DFT results

formula, symmetry, measured, theory, result
CsPt2Sb, "Pmmn, no. 59", -, r2SCAN+rVV10, density 9.20 g/cm³; energy above competing phases 26 meV/atom; cohesive energy 4.33 eV/atom; states at Fermi level 0.31 per eV per atom
TlZr2S4, "P21/m, no. 11", -, r²SCAN, density 4.70 g/cm³; energy above competing phases -12 meV/atom; cohesive energy 5.19 eV/atom; states at Fermi level 0.38 per eV per atom
LaNi2P2, "I4/mmm, no. 139", -, r²SCAN, density 6.59 g/cm³; cohesive energy 5.06 eV/atom; states at Fermi level 0.624 per eV per atom
W3Te2Se4, C2/c, -, r2SCAN+rVV10, density 9.19 g/cm³; energy above competing phases 25 meV/atom; cohesive energy 4.98 eV/atom
Ba3Sr2Sn4O13, P4/mmm, -, r2SCAN+rVV10, density 6.74 g/cm³; energy above competing phases 1 meV/atom; cohesive energy 5.40 eV/atom
InSnTe2, R-3m, -, r²SCAN, density 6.49 g/cm³; energy above competing phases 63 meV/atom; cohesive energy 2.86 eV/atom; states at Fermi level 0.45 per eV per atom
Ni2Fe3Te4, C2/m, -, r²SCAN, density 7.51 g/cm³; energy above competing phases 77 meV/atom; cohesive energy 3.68 eV/atom; states at Fermi level 0.41 per eV per atom
LaPt6, "R-3m, no. 166", -, r2SCAN+rVV10, density 16.91 g/cm³; energy above competing phases 52 meV/atom; cohesive energy 6.49 eV/atom; states at Fermi level 0.73 per eV per atom
CaAgMo2O8, "C2, no. 5", -, r2SCAN+U, density 5.02 g/cm³; energy above competing phases 58 meV/atom
InHf2GeTe2, "P-4m2, no. 115", -, r2SCAN+rVV10, density 9.96 g/cm³; energy above competing phases 78 meV/atom; cohesive energy 4.84 eV/atom; states at Fermi level 0.17 per eV per atom
RaSc8As4Se6, "P2/m, no. 10", -, r²SCAN, density 4.97 g/cm³; energy above competing phases 29 meV/atom; cohesive energy 5.00 eV/atom; states at Fermi level 0.28 per eV per atom
Ba2ZrSe2S2, "I4/mmm, no. 139", -, r²SCAN, density 4.58 g/cm³; cohesive energy 5.02 eV/atom
Tl2Bi3Te5, "R-3m, no. 166", -, r²SCAN, density 7.85 g/cm³; energy above competing phases 58 meV/atom; cohesive energy 2.51 eV/atom; states at Fermi level 0.38 per eV per atom
LiIrSn2, "Fm-3m, no. 225", -, optB86b-vdW, density 10.26 g/cm³; energy above competing phases 74 meV/atom; states at Fermi level 0.37 per eV per atom
Ru4Pt3, "Pnma, no. 62", -, r²SCAN, density 16.45 g/cm³; energy above competing phases 39 meV/atom; cohesive energy 6.03 eV/atom; states at Fermi level 0.95 per eV per atom
defect chalcopyrite zinc aluminum selenide, -, density = 4.37 g/cm³ (chalcopyrite type), r2SCAN+rVV10, density 4.35 g/cm³; energy above competing phases -28 meV/atom; cohesive energy 3.83 eV/atom
Ac6WO12, "R-3, no. 148", -, r²SCAN, density 8.62 g/cm³; cohesive energy 6.76 eV/atom
Hf5Bi2H4, "I4/mmm, no. 139", -, r²SCAN, density 11.47 g/cm³; energy above competing phases 45 meV/atom; cohesive energy 4.52 eV/atom; states at Fermi level 0.25 per eV per atom
K3Hg, "Cmcm, no. 63", -, r2SCAN+rVV10, density 2.58 g/cm³; energy above competing phases 31 meV/atom; cohesive energy 0.97 eV/atom; states at Fermi level 0.65 per eV per atom
ZnSnP2 (zinc tin diphosphide), "P-3m1, no. 164", "ZnSnP2 (chalcopyrite, I-42d): density = 4.52 g/cm³ (298 K, X-ray)", r²SCAN, density 4.50 g/cm³; energy above competing phases 110 meV/atom; cohesive energy 3.04 eV/atom; states at Fermi level 0.17 per eV per atom
ReTeSe, "F-43m, no. 216", -, r2SCAN+rVV10, density 9.74 g/cm³; energy above competing phases 14 meV/atom
AgCd2AlO4, I-4, -, r²SCAN, density 6.12 g/cm³; energy above competing phases 119 meV/atom; cohesive energy 4.10 eV/atom
Ni12Zn4C3, "Im-3m, no. 229", -, r²SCAN, density 8.35 g/cm³; energy above competing phases 76 meV/atom; cohesive energy 4.54 eV/atom; states at Fermi level 0.54 per eV per atom
Nb5VO15, "Cc, no. 9", -, r²SCAN, density 5.06 g/cm³; cohesive energy 6.59 eV/atom